Simulation summary

Cs2H2FCl3 (Fmm2) / HSE06 / unit-cell edge length a: 8.864 angstrom / cell length b: 10.17 angstrom / lattice parameter c: 10.36 angstrom / calculated density: 2.797 g cm⁻³ / average nearest-neighbor distance ⟨dNN⟩: 1.943 angstrom
Cu2Cs2SSe (Amm2) / r2SCAN / unit-cell edge length a: 5.115 angstrom / cell length b: 5.448 angstrom / lattice parameter c: 15.20 angstrom / calculated density: 3.951 g cm⁻³ / average nearest-neighbor distance ⟨dNN⟩: 2.648 angstrom
HfBaSe3 (P-1) / HSE06 / unit-cell edge length a: 6.537 angstrom / cell length b: 7.239 angstrom / lattice parameter c: 7.245 angstrom / calculated density: 6.269 g cm⁻³ / average nearest-neighbor distance ⟨dNN⟩: 2.792 angstrom
stannite-type copper cadmium tin sulfide, at 1.5 GPa / HSE06 / unit-cell edge length a: 5.580 angstrom / lattice parameter c: 10.82 angstrom / calculated density: 4.794 g cm⁻³ / average nearest-neighbor distance ⟨dNN⟩: 2.359 angstrom / shortest center-to-vertex distance in the Cd coordination polyhedron: 2.529 angstrom / longest Cd–X distance (X = first-shell neighbor): 2.529 angstrom [measured: Cu2CdSnS4 (I-42m) at ambient pressure: a = 5.586, c = 10.83 Å (298 K); Cu2CdSnS4 (tetragonal, I-42m) at ambient pressure: density = 4.77 g/cm³ (X-ray density)]
PbKCsF6 (P3m1), -1% biaxial strain in the (0001) plane / r2SCAN / unit-cell edge length a: 6.199 angstrom / lattice parameter c: 4.880 angstrom / calculated density: 5.043 g cm⁻³ / average nearest-neighbor distance ⟨dNN⟩: 2.261 angstrom / shortest center-to-vertex distance in the F coordination polyhedron: 2.073 angstrom / longest F–X distance (X = first-shell neighbor): 2.082 angstrom
InSbS3 (Cmc21), +1.2% uniaxial strain along [010] / r2SCAN+D3(BJ) / unit-cell edge length a: 3.775 angstrom / cell length b: 19.25 angstrom / lattice parameter c: 6.591 angstrom / calculated density: 4.615 g cm⁻³ / average nearest-neighbor distance ⟨dNN⟩: 2.582 angstrom / shortest center-to-vertex distance in the S coordination polyhedron: 2.547 angstrom
BrCl (bromine monochloride) (Cmcm), +1% biaxial strain in the (100) plane / HSE06+D3 / unit-cell edge length a: 6.923 angstrom / cell length b: 4.973 angstrom / lattice parameter c: 7.719 angstrom / calculated density: 2.883 g cm⁻³ / average nearest-neighbor distance ⟨dNN⟩: 2.374 angstrom / shortest center-to-vertex distance in the Cl coordination polyhedron: 2.374 angstrom
Hf2MoSiC4 (P3m1) / r2SCAN / unit-cell edge length a: 3.344 angstrom / lattice parameter c: 11.28 angstrom / calculated density: 8.046 g cm⁻³ / average nearest-neighbor distance ⟨dNN⟩: 2.003 angstrom / shortest center-to-vertex distance in the C coordination polyhedron: 1.890 angstrom / longest C–X distance (X = first-shell neighbor): 2.209 angstrom
ScPdAgZn (Imm2) / r2SCAN / unit-cell edge length a: 4.533 angstrom / cell length b: 4.541 angstrom / lattice parameter c: 6.435 angstrom / calculated density: 8.139 g cm⁻³ / average nearest-neighbor distance ⟨dNN⟩: 2.778 angstrom / average distance from Pd to its 8 nearest neighbors: 2.781 angstrom
galena (PbS) (Fm-3m), +1% biaxial strain in the (111) plane / PBEsol / unit-cell edge length a: 5.921 angstrom / calculated density: 7.658 g cm⁻³ / average nearest-neighbor distance ⟨dNN⟩: 2.961 angstrom / shortest center-to-vertex distance in the S coordination polyhedron: 2.961 angstrom / longest S–X distance (X = first-shell neighbor): 2.961 angstrom / out-of-plane strain normal to (111): -1.083 % [measured: unstrained PbS (galena, Fm-3m): a = 5.936 Å, density = 7.58 g/cm³ (specific gravity)]
PtTa5 (Cmmm) / r2SCAN / unit-cell edge length a: 4.611 angstrom / cell length b: 13.51 angstrom / lattice parameter c: 3.348 angstrom / calculated density: 17.51 g cm⁻³ / average nearest-neighbor distance ⟨dNN⟩: 2.796 angstrom / average distance from Pt to its 14 nearest neighbors: 3.010 angstrom
LaPt4Al3 (R-3m) / r2SCAN / unit-cell edge length a: 4.270 angstrom / lattice parameter c: 26.91 angstrom / calculated density: 11.72 g cm⁻³ / average nearest-neighbor distance ⟨dNN⟩: 2.616 angstrom
GaInSSe (R3m), -2% biaxial strain in the (0001) plane / r2SCAN+D3(BJ) / unit-cell edge length a: 3.712 angstrom / lattice parameter c: 24.63 angstrom / calculated density: 5.009 g cm⁻³ / average nearest-neighbor distance ⟨dNN⟩: 2.475 angstrom / shortest center-to-vertex distance in the Se coordination polyhedron: 2.580 angstrom / longest Se–X distance (X = first-shell neighbor): 2.580 angstrom
BiIn2Ni4Ti4Sb (I-4), -0.5% biaxial strain in the (001) plane / HSE06 / unit-cell edge length a: 5.883 angstrom / lattice parameter c: 11.90 angstrom / calculated density: 7.957 g cm⁻³ / average nearest-neighbor distance ⟨dNN⟩: 2.532 angstrom / shortest center-to-vertex distance in the Ti coordination polyhedron: 2.505 angstrom / longest Ti–X distance (X = first-shell neighbor): 3.045 angstrom
AlCoCaSr (Cm) / r2SCAN / unit-cell edge length a: 7.170 angstrom / cell length b: 4.140 angstrom / lattice parameter c: 8.316 angstrom / calculated density: 2.999 g cm⁻³ / average nearest-neighbor distance ⟨dNN⟩: 2.780 angstrom / average distance from Co to its 3 nearest neighbors: 2.390 angstrom
GaIn2P3 (I-4m2), at 8 GPa / r2SCAN / unit-cell edge length a: 3.937 angstrom / lattice parameter c: 16.86 angstrom / calculated density: 4.983 g cm⁻³ / average nearest-neighbor distance ⟨dNN⟩: 2.396 angstrom / shortest center-to-vertex distance in the P coordination polyhedron: 2.329 angstrom / longest P–X distance (X = first-shell neighbor): 2.470 angstrom